DFT results

| Formula | Case | Theory | Remark | Result |
|---|---|---|---|---|
| substrate-free Hf0.5Zr0.5O2 film with a thickness of 6 cation layers, cut parallel to the (010) plane of the polar Pca21 crystal | 3 H2O adsorbed for every 27 Å² of each face, alternately stacked Hf and Zr planes, polar direction parallel to c | r2SCAN+rVV10 | not checked against measurements | distance between cation planes 1 and 2, counting inward from the surface (average of top and bottom faces) 2.323 Å; distance between cation planes 2 and 3, counting inward from the surface (average of top and bottom faces) 2.698 Å; distance between cation planes 3 and 4, counting inward from the surface (average of top and bottom faces) 2.341 Å |
| substrate-free ZrO2 film with a thickness of 8 cation layers, cut parallel to the (011) plane of the polar Pca21 crystal | polar axis: c, biaxial strain: +3%, adsorbates: none, face labels: by as-cut polarization | r2SCAN+rVV10 | not checked against measurements; the film left that phase as it relaxed, and what it became depends on the search | distance between cation planes 1 and 2, counting from the positively polarised side 1.029 Å; distance between cation planes 2 and 3, counting from the positively polarised side 2.539 Å; distance between cation planes 3 and 4, counting from the positively polarised side 1.166 Å; distance between cation planes 4 and 5, counting from the positively polarised side 2.456 Å; distance between cation planes 5 and 6, counting from the positively polarised side 1.166 Å; distance between cation planes 6 and 7, counting from the positively polarised side 2.538 Å |
| free-standing (110) slab of tetragonal (P42/nmc) HfO2 with 6 cation layers | 2 adsorbed HCl per face per 26 Å² surface unit cell, indices based on a 3.6 × 3.6 × 5.2 Å unit cell | r2SCAN+rVV10 | not checked against measurements; it may have no barrier to the lower form; only metastable | distance between cation planes 1 and 2, counting inward from the surface (average of top and bottom faces) 2.496 Å; distance between cation planes 2 and 3, counting inward from the surface (average of top and bottom faces) 2.545 Å; distance between cation planes 3 and 4, counting inward from the surface (average of top and bottom faces) 2.527 Å |